HSE06 on r2SCAN+rVV10 geometries run on layered hexagonal GaN co-doped with 8.33 cat% Zn and 8.33 cat% Ti, held flat, lattice-matched in plane to wurtzite (0001), biaxially strained by -2%, one SQS supercell (Ga40Zn4Ti4N48) (remark: not checked against measurements) finished: energy relative to the wurtzite film = 578.4 meV per formula unit
GGA-PBEsol run on layered hexagonal AlN co-doped with 8.33 cat% Mg and 8.33 cat% Ti, held flat, lattice-matched in plane to wurtzite (0001), biaxially strained by +2%, one SQS supercell (Al40Mg4Ti4N48) (remark: not checked against measurements) finished: energy relative to the wurtzite film = 152.4 meV per formula unit
r2SCAN+rVV10 run on h-BN-like ZnO with 25% Be substitution on the cation sublattice, layers constrained to be planar, lattice-matched in plane to wurtzite (0001), biaxially strained by -2%, one SQS supercell (Zn36Be12O48) (remark: not checked against measurements) finished: energy relative to the wurtzite film = 292.0 meV per formula unit
HSE06 on r2SCAN+rVV10 geometries run on Si-doped layered hexagonal Al0.75Sc0.25N with charge-compensating cation vacancies (Si on 6.25%, vacancies on 2.08% of cation sites), layers held flat, lattice-matched in plane to wurtzite (0001), biaxially strained by +3%, one SQS supercell (Al32Sc12Si3N48) (remark: not checked against measurements) finished: energy relative to the wurtzite film = 121.0 meV per formula unit